Computed values

| crystal | space group | system | theory | remark | result |
|---|---|---|---|---|---|
| CrPtO2 | C2/m, #12 | -2% biaxial strain parallel to (010) | PBEsol | doubtful: the result may have an error that comes from the set-up or the analysis | largest spin moment on one atom 2.130 μB |
| LaYGeI2 | - | sheet, in-plane strain: -0.75%, biaxial | PW91+SOC | doubtful: the gap is so narrow that the bands may be inverted | hole mass (harmonic mean over directions) 0.433 m_e |
| TaGe | Fm-3m, #225 | with the lattice vectors of HfGe | PBE | - | bulk modulus 94 GPa |
| LiTlCl3 | Fm-3m, #225 | - | r²SCAN | - | volume 33.5 Å³/atom |
| ordered AlP0.5As0.5 | R3m, #160 | +3% axial strain along [0001] at fixed cross-section | PBE | - | mean distance to the nearest neighbour 2.441 Å; shortest distance from Al to its first shell of neighbours 2.430 Å; longest distance from Al to its first shell of neighbours 2.529 Å |
| CeLaRu4 | F-43m, #216 | - | PBEsol | - | volume 17.7 Å³/atom |
| hcp Ag | P63/mmc, #194 | +1.2% biaxial strain parallel to (10-10) | EAM (force field) | - | energy relative to the unstrained cell 2.176 meV/atom; mean in-plane stress, positive in tension 1.706 GPa |
| As2S3 | - | sheet, +2% in-plane uniaxial strain perpendicular to the shortest lattice vector, other dimensions fixed | PBEsol | - | electron affinity 3.45 eV |
| Li2OsFeN6 | R-3, #148 | - | MACE-MPA-0 (machine-learned potential) | - | formation energy 0.51 eV/atom |
| NbW2MoSe8 | Pmm2, #25 | - | rev-vdW-DF2 | - | density of states within about 0.4 eV of the Fermi level 0.312 states/eV per atom |
| InAlO3 | R3 | - | MACE-MPA-0 (machine-learned potential) | without LO-TO splitting | highest zone-center phonon frequency 623 cm-1 |
| CuInSn | P3m1, #156 | - | PET-OMat-S (machine-learned potential) | - | formation energy 0.09 eV/atom |